First-principles data

An O atom (bonded to 2 Ga and 1 Zn; 2.50 Å from the defect) at interstitial H (charge -1; as a hydroxyl; nearest metals Zn at 2.5 Å, In at 2.5 Å, In at 2.7 Å, Zn at 2.7 Å and Zn at 2.8 Å) in amorphous InGaZnO₄ quenched at 270 K/ps was studied in HSE06 on r2SCAN geometries (remark: such values missed their lab check; a learned potential made the glass; the structure isn't a minimum in HSE06; it may ionize in a larger cell; metals trap two of the electrons, and in HSE06 such forms are almost never as stable as charge +1; includes a lasting rearrangement of the glass), where its quadrupole coupling C_Q of ¹⁷O equals 5.30 MHz.
An O atom (neighbours Ga at 1.89 Å (which has 4 O), Ga at 1.89 Å (4 O), Ga at 1.90 Å (3 O); 2.52 Å from the defect) at an O vacancy holding one H (charge 0; as H on metal; the missing O was bonded to 3 Ga; nearest metals Ga at 1.7 Å, Ga at 1.9 Å, Ga at 2.5 Å, Ga at 3.3 Å and Ga at 3.3 Å) in Ga₂O₃ in the amorphous phase was studied in LAK on r2SCAN geometries (remark: a learned potential made the glass; this form is never the stable one in HSE06), where its net s spin on the atom (in its PAW sphere) equals 0.007 electrons and its net p spin on the atom (in its PAW sphere) equals 0.046 electrons.
a slab model of the monoclinic ZrO₂ (-111) surface (P21/c, free-standing, 2 cation layers) (44 Å² surface cell, 4 H₂O added to each of the top and bottom faces) was studied in HSE06 on r2SCAN+rVV10 geometries (remark: the same calculation in r2SCAN+rVV10 missed its lab check), where its surface energy (mean of both faces, relative to the crystal and free H2O at 0 K) equals -0.30 J/m2 and its energy change from the bare film (per H2O taken up, negative if favorable) equals -0.911 eV.
An O atom (neighbours Zn at 1.90 Å (which has 4 O), Zn at 1.97 Å (4 O), Zn at 1.98 Å (3 O), Zn at 1.99 Å (5 O); 3.06 Å from the defect) at an O vacancy holding one H (charge +1; as H on metal; the missing O was bonded to 4 Zn; nearest metals Zn at 2.0 Å, Zn at 2.0 Å, Zn at 2.0 Å, Zn at 3.0 Å and Zn at 3.4 Å) in amorphous InGaZnO_x (In/Ga/Zn molar ratio 1/1/4) was studied in HSE06 on r2SCAN geometries (remark: such values missed their lab check; a learned potential made the glass), where its quadrupole coupling C_Q of ¹⁷O equals -1.58 MHz and its field-gradient asymmetry η equals 0.73.
An ordered monolayer of the phosphonic acid C2H7O3P (R-PO(OH)2 → RPO3H* + ½ H2, R = ethyl) on bare Mo(110) (3.58 molecules per nm², 1 per cell) was studied in optB88-vdW on rev-vdW-DF2 geometries (remark: not checked against measurements; noisy by about 0.05 eV), where its work function of the uncoated surface equals 4.84 eV.
A Liᵢ center in alpha-beryllium oxide was studied in DD-RSH-CAM (remark: a lower state may be missing; this method missed its lab check on levels), where its emission width at 300 K (hole capture at charge 0) equals 1.31 eV.
F⁻ attack on a Zr(OH)₂F-OZr(OH)₃ cluster representing ZrO₂ with Zr–O bond rupture in aqueous medium (3 additional explicit water molecules, 1 M etchant, pathway in which the metal first binds the incoming group) was studied in ωB97M-V/C-PCM//B3LYP-D4 (remark: this method missed its lab check; includes the metal's uptake of water; the metal may hold too few waters; forms with a further bridge, which can be much lower, were left out), where its Gibbs energy of the reactant complex relative to the separated reactants (25 °C) equals -77.2 kJ/mol, its Gibbs energy of the first transition state relative to the separated reactants (Zr-F forms and H transfer, 25 °C) equals -78.1 kJ/mol, its Gibbs energy of the intermediate relative to the separated reactants (with the bond whole and a new group other than water on the metal, 25 °C) equals -183.3 kJ/mol, its Gibbs energy of the second transition state relative to the separated reactants (Zr-O breaks, 25 °C) equals -114.9 kJ/mol and its Gibbs energy of the product complex relative to the separated reactants (25 °C) equals -130.7 kJ/mol.
ruthenium thermal ALD on the Ru(10-11) surface by alternating RuO₄ and NH₃ pulses (doses: 10 Pa for 2 s then 100 Pa for 10 s, with 5 s purges) was studied in a mean-field microkinetic model on rev-vdW-DF2 (worse than guessing on published processes) (remark: this model missed its lab check; self-limited growth), where its net Ru growth per cycle (300 °C) equals 2.0 atoms/nm².
TiO₂ (anatase, 8 f.u. cell, 3 Sn in place of Ti) (stress-free P2 structure, one SQS configuration, indexed on the ideal anatase cell with a ≤ b) was studied in r2SCAN+rVV10 (remark: not checked against measurements), where its lattice constant a equals 3.839 Å, its lattice constant b equals 3.839 Å, its lattice constant c equals 9.948 Å and its volume per formula unit equals 36.65 Å³.
Within HSE06 on r2SCAN geometries, an O atom (neighbours Zn at 1.89 Å (which has 4 O), Zn at 1.92 Å (4 O), Zn at 1.95 Å (4 O); 2.45 Å from the defect) at an O vacancy (charge +1; the missing O was bonded to 2 Ga and 2 Zn; nearest metals Ga at 1.7 Å, Zn at 2.4 Å, Zn at 2.7 Å, Ga at 2.9 Å and Zn at 3.3 Å) in non-crystalline Ga-Zn oxide of metal composition Ga:Zn = 1:2 (remark: not checked against measurements; a learned potential made the glass; it may ionize in a larger cell; this form is never the stable one in HSE06) is found to have an isotropic ¹⁷O hyperfine coupling of -43.2 MHz, a principal ¹⁷O hyperfine value (smallest in size) of -34.1 MHz, a principal ¹⁷O hyperfine value (middle in size) of -34.4 MHz and a principal ¹⁷O hyperfine value (largest in size) of -61.2 MHz.
A Ru_{C} center in cubic diamond (carbon) (electrically neutral, 1x10^20 defects/cc) was studied in r2SCAN + T-matrix and Boltzmann transport (remark: this method missed its lab check), where its mean phonon-defect scattering rate from the mass change alone (4 THz) equals 3.8 ns⁻¹, its mean phonon-defect scattering rate from the mass change alone (6 THz) equals 50 ns⁻¹, its mean phonon-defect scattering rate from the mass change alone (8 THz) equals 750 ns⁻¹, its mean phonon-defect scattering rate from the mass change alone (12 THz) equals 130 ns⁻¹, its mean phonon-defect scattering rate from the mass change alone (16 THz) equals 63 ns⁻¹ and its mean phonon-defect scattering rate from the mass change alone (24 THz) equals 76 ns⁻¹.
An In atom (neighbours O at 2.06, 2.11, 2.14 and 2.17 Å; H at 1.88 Å; nearest metal In at 3.17 Å; 1.88 Å from the defect) at an O vacancy holding two H (charge +2; as one H on metal and a hydroxyl; the missing O was bonded to 4 In; nearest metals In at 2.1 Å, In at 2.5 Å, In at 2.8 Å, In at 2.9 Å and In at 3.5 Å) in In₂O₃ in the amorphous phase was studied in HSE06 ΔSCF on r2SCAN geometries (remark: not checked against measurements; a learned potential made the glass; without the cell's charged background, about 0.2 eV higher per unit of positive charge), where its core-level In 3d binding-energy shift (relative to its element's mean in the defect-free film) equals 0.35 eV.
MnP-type NiSi with Cl substituted on Ni sites at the (011) twin boundary (areal solute density 1/0.66 nm⁻²) was studied in RPBE (remark: not checked against measurements), where its segregation energy from a substitutional site in bulk NiSi (negative if bound) (most stable site) equals -0.71 eV.
A Ga atom (bonded to 5 O at 1.91 to 1.98 Å) in amorphous In-Ga-Zn oxide (In:Ga:Zn = 2:2:1) (defect-free, quenched sample 4) was studied in DFT-r2SCAN (remark: such values missed their lab check; a learned potential made the glass), where its quadrupole coupling C_Q of ⁷¹Ga equals -14.5 MHz and its field-gradient asymmetry η equals 0.57.
a 0°-aligned BN bilayer undergoing interlayer slip from Ab-Bc to Ab-Ca stacking (under a normal load of 2 GPa, stacking sequence read from the bottom, uppercase = anion) was studied in r2SCAN+rVV10 (remark: not checked against measurements), where its energy of a shear domain wall (Frenkel-Kontorova model) equals 0.936 eV/nm, its energy of a tensile domain wall (Frenkel-Kontorova model) equals 1.491 eV/nm and its width of a tensile domain wall (Frenkel-Kontorova model) equals 8.74 nm.
the gas-phase dissociative ionization e⁻ + EtCpH → C7H9⁺ (SMILES C[CH]C1=CC=CC1) + H + 2 e⁻ (parent molecule: 1-ethylcyclopentadiene) was studied in B2GP-PLYP-D3(BJ)//ωB97X-D3(BJ) (remark: this method's mean absolute error is over its lab check's limit), where its thermochemical threshold energy at 0 K equals 9.73 eV.